First-principles data

crystal & space group & theory & remark & E$_{form}$ [eV/atom] \\
\hline
ScTl$_{3}$C$_{3}$ & P6$_{3}$/mmc, #194 & r²SCAN+rVV10 & - & 0.96 \\
Ti$_{2}$MnIr$_{2}$PdAl$_{2}$ & P$\bar{4}$m2, #115 & DFT-PBEsol & - & -0.85 \\
CaPtSn & P2$_{1}$3, #198 & DFT-PBEsol & - & -0.76 \\
ZnGa2GeO6 & P-3m1 & DFT (LDA) & doubtful: it includes the strain energy of another functional's geometry & -1.92 \\
CuInSb & I4mm, #107 & PET-MAD-S 1.6 (machine-learned potential) & doubtful: it includes the strain energy of another functional's geometry & 0.19 \\
MgHg$_{3}$SeTe$_{3}$ & R3m, #160 & SG4 & - & -0.33 \\
C$_{2}$N$_{4}$O$_{4}$S$_{3}$ & C2/c, #15 & DFT (r2SCAN) & doubtful: it includes the strain energy of another functional's geometry & 0.20 \\
Y3SiN & Cmcm & MS-B86bl & doubtful: it includes the strain energy of another functional's geometry & -0.95 \\